Computed values

- triclinic Sn3Cu8GeS12 (P1): a learned potential, harmonic, on a structure that the potential relaxed and DFT didn't lowest optical phonon at Γ (negative if imaginary) by a learned potential 44 cm⁻¹, highest phonon at Γ without the LO shift by a learned potential 409 cm⁻¹, lowest phonon among the waves that double the cell (negative if imaginary) by a learned potential 28 cm⁻¹, most imaginary phonon (negative, or 0 if there is none) by a learned potential 0 cm⁻¹, top of the phonon spectrum by a learned potential 419 cm⁻¹, mean phonon frequency by a learned potential 201 cm⁻¹
- cubic Hf3MnSr24O32 (Pm-3m): a learned potential, harmonic, on a structure that the potential relaxed and DFT didn't lowest optical phonon at Γ (negative if imaginary) by a learned potential 76 cm⁻¹, highest phonon at Γ without the LO shift by a learned potential 588 cm⁻¹, lowest phonon among the waves that double the cell (negative if imaginary) by a learned potential 50 cm⁻¹, most imaginary phonon (negative, or 0 if there is none) by a learned potential 0 cm⁻¹, top of the phonon spectrum by a learned potential 588 cm⁻¹, mean phonon frequency by a learned potential 265 cm⁻¹
- monoclinic TbSeO3F (P21/m): a learned potential, harmonic, on a structure that the potential relaxed and DFT didn't lowest optical phonon at Γ (negative if imaginary) by a learned potential 43 cm⁻¹, highest phonon at Γ without the LO shift by a learned potential 879 cm⁻¹, lowest phonon among the waves that double the cell (negative if imaginary) by a learned potential 19 cm⁻¹, top of the phonon spectrum by a learned potential 894 cm⁻¹
- Zn8Ti7SiN16 (P1): a learned potential, harmonic, on a structure that the potential relaxed and DFT didn't lowest optical phonon at Γ (negative if imaginary) by a learned potential 123 cm⁻¹, highest phonon at Γ without the LO shift by a learned potential 832 cm⁻¹, lowest phonon among the waves that double the cell (negative if imaginary) by a learned potential 82 cm⁻¹, most imaginary phonon (negative, or 0 if there is none) by a learned potential 0 cm⁻¹, top of the phonon spectrum by a learned potential 920 cm⁻¹, mean phonon frequency by a learned potential 405 cm⁻¹
- monoclinic Ti7CrS24 (Cm): a learned potential, harmonic, on a structure that the potential relaxed and DFT didn't lowest optical phonon at Γ (negative if imaginary) by a learned potential 80 cm⁻¹, highest phonon at Γ without the LO shift by a learned potential 580 cm⁻¹, lowest phonon among the waves that double the cell (negative if imaginary) by a learned potential 23 cm⁻¹, most imaginary phonon (negative, or 0 if there is none) by a learned potential 0 cm⁻¹, top of the phonon spectrum by a learned potential 582 cm⁻¹, mean phonon frequency by a learned potential 263 cm⁻¹
- BaRhF5 (C2/c): a learned potential, harmonic, on a structure that the potential relaxed and DFT didn't lowest optical phonon at Γ (negative if imaginary) by a learned potential -16 cm⁻¹, highest phonon at Γ without the LO shift by a learned potential 604 cm⁻¹, lowest phonon among the waves that double the cell (negative if imaginary) by a learned potential -19 cm⁻¹, most imaginary phonon (negative, or 0 if there is none) by a learned potential -29 cm⁻¹, top of the phonon spectrum by a learned potential 645 cm⁻¹
- Sr7Mg16MnP16 (Cm), element: Mn: a learned potential, harmonic, on a structure that the potential relaxed and DFT didn't lowest optical phonon at Γ (negative if imaginary) by a learned potential 58 cm⁻¹, highest phonon at Γ without the LO shift by a learned potential 374 cm⁻¹, lowest phonon among the waves that double the cell (negative if imaginary) by a learned potential 42 cm⁻¹, most imaginary phonon (negative, or 0 if there is none) by a learned potential 0 cm⁻¹, top of the phonon spectrum by a learned potential 390 cm⁻¹, mean phonon frequency by a learned potential 222 cm⁻¹
- cubic In7NaSi4F24 (P-43m): a learned potential, harmonic, on a structure that the potential relaxed and DFT didn't lowest optical phonon at Γ (negative if imaginary) by a learned potential -71 cm⁻¹, highest phonon at Γ without the LO shift by a learned potential 771 cm⁻¹, lowest phonon among the waves that double the cell (negative if imaginary) by a learned potential -70 cm⁻¹, most imaginary phonon (negative, or 0 if there is none) by a learned potential -71 cm⁻¹, top of the phonon spectrum by a learned potential 792 cm⁻¹
- monoclinic RuB26N27 (Cm): a learned potential, harmonic, on a structure that the potential relaxed and DFT didn't lowest optical phonon at Γ (negative if imaginary) by a learned potential 43 cm⁻¹, highest phonon at Γ without the LO shift by a learned potential 1484 cm⁻¹, lowest phonon among the waves that double the cell (negative if imaginary) by a learned potential 23 cm⁻¹, most imaginary phonon (negative, or 0 if there is none) by a learned potential 0 cm⁻¹, top of the phonon spectrum by a learned potential 1609 cm⁻¹, mean phonon frequency by a learned potential 823 cm⁻¹
- triclinic Ni4Li2Si4O13 (P-1), element: Li: a learned potential, harmonic, on a structure that the potential relaxed and DFT didn't lowest optical phonon at Γ (negative if imaginary) by a learned potential -17 cm⁻¹, highest phonon at Γ without the LO shift by a learned potential 1242 cm⁻¹, lowest phonon among the waves that double the cell (negative if imaginary) by a learned potential -18 cm⁻¹, top of the phonon spectrum by a learned potential 1259 cm⁻¹
- rhombohedral InPF6 (R-3m): a learned potential, harmonic, on a structure that the potential relaxed and DFT didn't lowest optical phonon at Γ (negative if imaginary) by a learned potential 32 cm⁻¹, highest phonon at Γ without the LO shift by a learned potential 846 cm⁻¹, lowest phonon among the waves that double the cell (negative if imaginary) by a learned potential -29 cm⁻¹, most imaginary phonon (negative, or 0 if there is none) by a learned potential -29 cm⁻¹, top of the phonon spectrum by a learned potential 940 cm⁻¹
- double perovskite MgLa2GeO6: a learned potential, harmonic, on a structure that the potential relaxed and DFT didn't lowest optical phonon at Γ (negative if imaginary) by a learned potential 47 cm⁻¹, highest phonon at Γ without the LO shift by a learned potential 752 cm⁻¹, lowest phonon among the waves that double the cell (negative if imaginary) by a learned potential 69 cm⁻¹, most imaginary phonon (negative, or 0 if there is none) by a learned potential 0 cm⁻¹, top of the phonon spectrum by a learned potential 754 cm⁻¹, mean phonon frequency by a learned potential 354 cm⁻¹
- ferroelectric Ta2Bi2SrO9: a learned potential, harmonic, on a structure that the potential relaxed and DFT didn't lowest optical phonon at Γ (negative if imaginary) by a learned potential 38 cm⁻¹, highest phonon at Γ without the LO shift by a learned potential 938 cm⁻¹, lowest phonon among the waves that double the cell (negative if imaginary) by a learned potential 27 cm⁻¹, most imaginary phonon (negative, or 0 if there is none) by a learned potential 0 cm⁻¹, top of the phonon spectrum by a learned potential 939 cm⁻¹, mean phonon frequency by a learned potential 317 cm⁻¹
- CaAlB3O7 (Cmme): a learned potential, harmonic, on a structure that the potential relaxed and DFT didn't lowest optical phonon at Γ (negative if imaginary) by a learned potential 120 cm⁻¹, highest phonon at Γ without the LO shift by a learned potential 1262 cm⁻¹, lowest phonon among the waves that double the cell (negative if imaginary) by a learned potential 81 cm⁻¹, most imaginary phonon (negative, or 0 if there is none) by a learned potential 0 cm⁻¹, top of the phonon spectrum by a learned potential 1436 cm⁻¹, mean phonon frequency by a learned potential 618 cm⁻¹
- trigonal SnZn4Mg7O12 (P3m1): a learned potential, harmonic, on a structure that the potential relaxed and DFT didn't lowest optical phonon at Γ (negative if imaginary) by a learned potential 101 cm⁻¹, highest phonon at Γ without the LO shift by a learned potential 612 cm⁻¹, lowest phonon among the waves that double the cell (negative if imaginary) by a learned potential 55 cm⁻¹, most imaginary phonon (negative, or 0 if there is none) by a learned potential 0 cm⁻¹, top of the phonon spectrum by a learned potential 662 cm⁻¹, mean phonon frequency by a learned potential 319 cm⁻¹
- orthorhombic YKP2O7 (Cmcm): a learned potential, harmonic, on a structure that the potential relaxed and DFT didn't lowest optical phonon at Γ (negative if imaginary) by a learned potential 23 cm⁻¹, highest phonon at Γ without the LO shift by a learned potential 1183 cm⁻¹, lowest phonon among the waves that double the cell (negative if imaginary) by a learned potential -18 cm⁻¹, most imaginary phonon (negative, or 0 if there is none) by a learned potential -18 cm⁻¹, top of the phonon spectrum by a learned potential 1287 cm⁻¹
- monoclinic SnZn7Cd16Se16S8 (Pm): a learned potential, harmonic, on a structure that the potential relaxed and DFT didn't lowest optical phonon at Γ (negative if imaginary) by a learned potential -15 cm⁻¹, highest phonon at Γ without the LO shift by a learned potential 337 cm⁻¹, lowest phonon among the waves that double the cell (negative if imaginary) by a learned potential -18 cm⁻¹, most imaginary phonon (negative, or 0 if there is none) by a learned potential -18 cm⁻¹, top of the phonon spectrum by a learned potential 340 cm⁻¹
- Ag16In15SbSe16S16 (C2), element: Sb: a learned potential, harmonic, on a structure that the potential relaxed and DFT didn't lowest optical phonon at Γ (negative if imaginary) by a learned potential 7 cm⁻¹, highest phonon at Γ without the LO shift by a learned potential 344 cm⁻¹, lowest phonon among the waves that double the cell (negative if imaginary) by a learned potential 4 cm⁻¹, most imaginary phonon (negative, or 0 if there is none) by a learned potential 0 cm⁻¹, top of the phonon spectrum by a learned potential 347 cm⁻¹, mean phonon frequency by a learned potential 151 cm⁻¹
- trigonal Ir2La4I3 (P-3m1): a learned potential, harmonic, on a structure that the potential relaxed and DFT didn't lowest optical phonon at Γ (negative if imaginary) by a learned potential 18 cm⁻¹, highest phonon at Γ without the LO shift by a learned potential 173 cm⁻¹, lowest phonon among the waves that double the cell (negative if imaginary) by a learned potential 8 cm⁻¹, most imaginary phonon (negative, or 0 if there is none) by a learned potential 0 cm⁻¹, top of the phonon spectrum by a learned potential 173 cm⁻¹, mean phonon frequency by a learned potential 89 cm⁻¹
- tetragonal V7RhSr16O32 (P4/mmm): a learned potential, harmonic, on a structure that the potential relaxed and DFT didn't lowest optical phonon at Γ (negative if imaginary) by a learned potential -276 cm⁻¹, highest phonon at Γ without the LO shift by a learned potential 822 cm⁻¹, lowest phonon among the waves that double the cell (negative if imaginary) by a learned potential -307 cm⁻¹, most imaginary phonon (negative, or 0 if there is none) by a learned potential -307 cm⁻¹, top of the phonon spectrum by a learned potential 835 cm⁻¹
- monoclinic MoCa3O6 (P21/c): a learned potential, harmonic, on a structure that the potential relaxed and DFT didn't lowest optical phonon at Γ (negative if imaginary) by a learned potential 87 cm⁻¹, highest phonon at Γ without the LO shift by a learned potential 790 cm⁻¹, lowest phonon among the waves that double the cell (negative if imaginary) by a learned potential 62 cm⁻¹, most imaginary phonon (negative, or 0 if there is none) by a learned potential 0 cm⁻¹, top of the phonon spectrum by a learned potential 796 cm⁻¹, mean phonon frequency by a learned potential 341 cm⁻¹
- tetragonal ZnHgCa2S4 (I-42m): a learned potential, harmonic, on a structure that the potential relaxed and DFT didn't lowest optical phonon at Γ (negative if imaginary) by a learned potential 44 cm⁻¹, highest phonon at Γ without the LO shift by a learned potential 310 cm⁻¹, lowest phonon among the waves that double the cell (negative if imaginary) by a learned potential 21 cm⁻¹, most imaginary phonon (negative, or 0 if there is none) by a learned potential 0 cm⁻¹, top of the phonon spectrum by a learned potential 366 cm⁻¹, mean phonon frequency by a learned potential 189 cm⁻¹
- CaZn12 (I4/mmm): a learned potential, harmonic, on a structure that the potential relaxed and DFT didn't lowest optical phonon at Γ (negative if imaginary) by a learned potential 68 cm⁻¹, highest phonon at Γ without the LO shift by a learned potential 248 cm⁻¹, lowest phonon among the waves that double the cell (negative if imaginary) by a learned potential 47 cm⁻¹, most imaginary phonon (negative, or 0 if there is none) by a learned potential 0 cm⁻¹, top of the phonon spectrum by a learned potential 265 cm⁻¹, mean phonon frequency by a learned potential 129 cm⁻¹
- BiTa63N64 (Fm-3m): a learned potential, harmonic, on a structure that the potential relaxed and DFT didn't lowest optical phonon at Γ (negative if imaginary) by a learned potential -162 cm⁻¹, highest phonon at Γ without the LO shift by a learned potential 653 cm⁻¹, most imaginary phonon (negative, or 0 if there is none) by a learned potential -162 cm⁻¹, top of the phonon spectrum by a learned potential 653 cm⁻¹